Calculated properties

In$_{6}$GaAlN$_{8}$ (space group #6), neutral V$_{\mathrm{N}}$ center (site 6 of 8), 32-atom cell
functional: r²SCAN+rVV10
remark: doubtful
net spin moment of the cell: 0.500 μB
largest spin moment on one atom: 0.020 μB

K$_{2}$AgCoH$_{6}$ (space group #164), neutral Co$_{\mathrm{i}}$ center, 30-atom cell
functional: GGA-PBEsol
net spin moment of the cell: 1 μB
largest spin moment on one atom: 0.964 μB

In$_{7}$P$_{2}$Sb$_{5}$ (space group #8), neutral In$_{\mathrm{Sb}}$ center (site 4 of 5), 42-atom cell
functional: r2SCAN meta-GGA
remark: doubtful: the moment doesn't fit the electron count, so bands are partly filled on this k-mesh
net spin moment of the cell: 0.759 μB
largest spin moment on one atom: 0.080 μB

Co$_{2}$B$_{2}$O$_{5}$ (space group #2), Fe$_{\mathrm{Co}}$ center (site 2 of 2), 1 in 8
functional: AK13
net spin moment of the cell: 25 μB
largest spin moment on one atom: 3.732 μB

SiO2 (space group C2/m), Al substituting for Si (site 2 of 3), 1 in 12
functional: r2SCAN meta-GGA
net spin moment of the cell: 1 μB
largest spin moment on one atom: 0.182 μB

LiInP$_{2}$O$_{7}$ (space group #4), neutral Li$_{\mathrm{i}}$ center, 44-atom cell
functional: optB88-vdW
net spin moment of the cell: 1 μB
largest spin moment on one atom: 0.431 μB

LiNbO3-type MgTiO$_{3}$, Ti-site vanadium, 1 in 8
functional: TASK
net spin moment of the cell: 1 μB
largest spin moment on one atom: 1.080 μB

cubic AlAs, Cu$_{\mathrm{Al}}$ center, 1 in 16
functional: r²SCANh
remark: doubtful
net spin moment of the cell: 0.249 μB
largest spin moment on one atom: 0.041 μB

CaGeO$_{3}$ perovskite (space group #62), Cu$_{\mathrm{Ca}}$ center, 1 in 8
functional: GGA-PBEsol
net spin moment of the cell: 1 μB
largest spin moment on one atom: 0.584 μB

Co2Pt2Ni3 (space group R3m), Cu substituting for Ni (site 2 of 3), 16.7% Cu
functional: GGA-PBEsol
remark: doubtful: differences from other cells or methods may come from unequal k-meshes, smearings or other settings
net spin moment of the cell: 11.47 μB

In2Al5P3As4 (space group R3m), Si substituting for P (next to 4 Al), 1 in 9
functional: r2SCAN meta-GGA
remark: doubtful
net spin moment of the cell: 0.998 μB

Si$_{2}$CN$_{4}$ (space group #7), Nb$_{\mathrm{Si}}$ center, 1 in 8
functional: MS2
net spin moment of the cell: 1 μB
largest spin moment on one atom: 0.775 μB

X1-Lu$_{2}$SiO$_{5}$, Ni$_{\mathrm{Si}}$ center, 1 in 4
functional: PBEsol+U
net spin moment of the cell: 3.985 μB
largest spin moment on one atom: 2.108 μB

BaSi2 (space group P4332), Zr substituting for Ba, 1 in 8
functional: SOGGA
remark: doubtful
net spin moment of the cell: 0.499 μB
largest spin moment on one atom: 0.154 μB

Sr3ZnPtO6 (space group R-3c), boron on the zinc site, on 1 of 4 sublattice sites
functional: Hartree-Fock
net spin moment of the cell: 1 μB
largest spin moment on one atom: 0.443 μB

Mg2Si (space group Fm-3m), Zr substituting for Mg, 1 in 32
functional: r2SCAN meta-GGA
remark: doubtful: the moment doesn't fit the electron count, so bands are partly filled on this k-mesh
net spin moment of the cell: 1.727 μB
largest spin moment on one atom: 0.543 μB

wolframite-type NiMoO4 (space group P2/c), N substituting for O (next to 1 Mo and 2 Ni), 1 in 16
functional: r2SCAN meta-GGA
remark: not the ground state
net spin moment of the cell: 7 μB
largest spin moment on one atom: 1.602 μB

MnSe (space group #119), Fe$_{\mathrm{Mn}}$ center, 1 in 16
functional: r2SCAN meta-GGA
net spin moment of the cell: 1 μB
largest spin moment on one atom: 4.384 μB

InGaZnO$_{4}$ (space group #160), Au$_{\mathrm{Zn}}$ center, 1 in 4
functional: r2SCAN meta-GGA
net spin moment of the cell: 1 μB
largest spin moment on one atom: 0.478 μB

YSc$_{3}$In$_{2}$N$_{6}$ (space group #164), neutral V$_{\mathrm{In}}$ center, 36-atom cell
functional: r²SCAN+D3(BJ)-ATM
remark: doubtful: the moment doesn't fit the electron count, so bands are partly filled on this k-mesh
net spin moment of the cell: 1.938 μB
largest spin moment on one atom: 0.398 μB

akimotoite (MgSiO$_{3}$), Sb$_{\mathrm{Si}}$ center, 1 in 8
functional: rMGGAC
net spin moment of the cell: 1.003 μB
largest spin moment on one atom: 0.289 μB

NaRhSe2 (space group R-3m), Ni substituting for Rh, 1 in 7
functional: TASK
net spin moment of the cell: 0.996 μB
largest spin moment on one atom: 0.902 μB

hexagonal YGaO$_{3}$ (space group #185), Sr$_{\mathrm{Y}}$ center (site 1 of 2), 1 in 6
functional: AK13
net spin moment of the cell: 1 μB
largest spin moment on one atom: 0.237 μB

ScPbIO6 (space group P312), neutral Cu interstitial, 27-atom cell
functional: WC
net spin moment of the cell: 0.998 μB
largest spin moment on one atom: 0.361 μB